{"compound": "N on O's site in amorphous Ga-Zn oxide (Ga:Zn = 2:1)", "system": "mean over sites", "method": "HSE06 (relaxed in HSE06)", "remark": "a learned potential made the glass; not checked against measurements, and a related check on crystals missed", "transition level below conduction band (+1/0) [eV]": 1.50, "transition level below conduction band (0/-1) [eV]": 1.41, "transition level above valence band (+1/-1) [eV]": 1.66, "transition level above valence band (+1/0) [eV]": 1.62, "transition level above valence band (0/-1) [eV]": 1.70}
{"compound": "interstitial H in non-crystalline In-Ti oxide of metal ratio In:Ti = 5:1", "system": "mean over samples", "method": "hybrid DFT (HSE06)", "remark": "a learned potential made the glass; not checked against measurements; the RPA puts such levels lower in energy; single trapped electrons weren't searched, and may be lower in hybrids", "transition level below conduction band (+1/-1, between each charge's most stable site, counting only the hydride at -1) [eV]": -0.90, "transition level below conduction band (+1/-1, between each charge's most stable site) [eV]": -0.50}
{"compound": "interstitial O in amorphous InGaZnO₄ (cooling rate of 3 × 10¹² K/s)", "system": "at a site where it rests at charge 0 as a peroxide ion, with O bonded to In at 2.19 Å, In at 2.22 Å, Zn at 2.26 Å, and O bonded to Ga at 2.10 Å, Zn at 2.11 Å", "method": "hybrid DFT (HSE06)", "remark": "a learned potential made the glass; not checked against measurements, and a related check on crystals missed; a single hole may be bound too weakly; one site in one model", "transition level below conduction band (0/-1) [eV]": 1.02, "transition level above valence band (0/-1) [eV]": 1.71}
{"compound": "rhombohedral LN", "space_group": "R3c", "system": "Si_O defect", "method": "DD-RSH-CAM", "transition level below conduction band (+1/-1) [eV]": 0.71}